* AlIr₂Mo [No. 123]: PBEsol lowest optical phonon at the zone centre (negative if imaginary) 114.0 cm⁻¹
* Cu₅PtSc₆ [No. 65]: PBEsol lowest optical phonon at the zone centre (negative if imaginary) 44.30 cm⁻¹